PET-OMAD-S (machine-learned potential) predicts that tetragonal N5 Zr4 in I4/m, tetragonal has a lowest q = 0 optical phonon frequency ν_opt (minus sign if imaginary) of 105.5 cm⁻¹. HSE06 predicts that orthorhombic Ni3 Sc2 in Cmce, orthorhombic has a lowest q = 0 optical phonon frequency ν_opt (minus sign if imaginary) of 25.97 cm⁻¹.